With r2SCAN, we obtain for a (010)-oriented barium zinc oxide surface (Cmcm) (outermost layer O, subsurface Ba, from the bulk band edges) an EA of 2.09 eV.
With HSE06, we obtain for the (010) surface of Ru2SeS3 (P21) (ending in SeS over 2 Ru, from the bulk band edges) an EA of 4.31 eV.
Calculations on the (210) surface of Sr3NF3 (Pm-3m) (ending in half a plane of SrF2 over Sr2NF, from the bulk band edges) with r2SCAN yield an EA of 0.90 eV.
With HSE06, we obtain for a (101)-oriented Sr4(CN2)N2 surface (Pnma) (outermost layer Sr, subsurface N, N (out of CN), Sr, C (out of CN) and 2 N, from the bulk band edges) an EA of 0.41 eV.
Calculations on the (311) surface of CuFeCr4S8 (F-43m) (ending in S (out of 3 S) over Cr, 3 S, S and Cu, from the bulk band edges) with r2SCAN yield an EA of 5.57 eV.
Calculations on the (101) surface of MgP2 (P43212) (ending in MgP over P, from the bulk band edges) with HSE06 yield an EA of 3.42 eV.
With r2SCAN, we obtain for a (001)-oriented La3BiO7 surface (Cmcm) (outermost layer half a layer of LaBi, subsurface 2 O, from the bulk band edges) an EA of 3.50 eV.
Calculations on a (100)-oriented K2Mn3S4 surface (P2/c) (outermost layer half a layer of K, subsurface 2 S, from the bulk band edges) with HSE06 yield an EA of -0.30 eV.
Calculations on a (001)-oriented Hf7ZrO16 surface (P-1) (outermost layer 2 O, subsurface 2 Hf, 2 O, 2 O, 2 Hf, 2 O, 2 O and HfZr, from the bulk band edges) with r2SCAN yield an EA of 2.42 eV.
With HSE06, we obtain for a (102)-oriented C6H6CdN10O2S surface (P-1) (outermost layer N, subsurface C2H2N, from the bulk band edges) an EA of 2.71 eV.
Calculations on the (010) surface of Li8Bi2PdO10 (C2/m) (ending in Li8Bi2PdO10 over Li8Bi2PdO10, from the bulk band edges) with HSE06 yield an EA of 3.62 eV.
Calculations on a (100)-oriented potassium chloropalladite surface (P4/mmm) (outermost layer half a layer of K, subsurface 2 Cl, from the bulk band edges) with r2SCAN+rVV10 yield an EA of 3.09 eV.
With r2SCAN, we obtain for a (001)-oriented Ba2P2TeO9 surface (P-1) (outermost layer Te, subsurface O, from the bulk band edges) an EA of 2.07 eV.
Calculations on a (010)-oriented Sr2Sn(Se4)(OH)6·6H2O surface (P-1) (outermost layer H, subsurface half a layer of O and H, from the bulk band edges) with r2SCAN+rVV10 yield an EA of 4.09 eV.
With HSE06, we obtain for a (110)-oriented AgAlSeS surface (I212121) (outermost layer Se, subsurface AgAl, from the bulk band edges) an EA of 3.95 eV.
Calculations on a (10-10)-oriented LaInTeO6 surface (P312) (outermost layer La, subsurface 2 O, from the bulk band edges) with r2SCAN yield an EA of 1.73 eV.
Calculations on the (010) surface of ZnFe2(SeO3)4 (Pc) (ending in 2 O over Se, from the bulk band edges) with HSE06 yield an EA of 4.69 eV.
Calculations on the (100) surface of GaAlP2 (P-4m2) (ending in AlP over GaP, from the bulk band edges) with r2SCAN yield an EA of 3.77 eV.
Calculations on the (11-1) surface of Ba3S4I2 (C2/c) (ending in I over Ba, from the bulk band edges) with HSE06 yield an EA of 2.18 eV.
Calculations on a (0001)-oriented Ba3MnSn2O9 surface (P-3m1) (outermost layer BaO3, subsurface Mn, from the bulk band edges) with r2SCAN+U yield an EA of 3.95 eV.
With HSE06, we obtain for the (21-34) surface of Ca3MoO6 (R-3) (ending in Ca over CaO3, from the bulk band edges) an EA of 2.29 eV.
Calculations on the (111) surface of CrMoO4 (Cmm2) (ending in half a plane of Cr over O and MoO, from the bulk band edges) with HSE06 yield an EA of 5.19 eV.
With r2SCAN+rVV10, we obtain for the (001) surface of Cd4TeSe2S (I-42m) (ending in half a plane of Cd over TeS, from the bulk band edges) an EA of 4.46 eV.
Calculations on a (100)-oriented AgCuZrTe3 surface (C2/m) (outermost layer Cu, subsurface Te, from the bulk band edges) with r2SCAN+rVV10 yield an EA of 4.42 eV.